First-principles data

compound  symmetry  system  functional  result
CHg4Sc3  No. 71  -  r²SCAN  largest atomic magnetic moment 0.17 Bohr magnetons; Js 0.07 T; magnitude of the spin polarization at the Fermi level 14 %; energy advantage of parallel spin alignment over the best alternative arrangement 26 meV per magnetic atom
Bi4Ni3Th3  No. 220  -  HSE  theoretical direct band gap 1.21 eV
Cr3VO6  R3  start: r²SCAN  DFT (r2SCAN)  r²SCAN bandgap before the G₀W₀ correction 0.70 eV
Ruddlesden–Popper Eu2K2O10Ti3  -  -  r²SCAN  net magnetic moment μ 0.7 μB per atom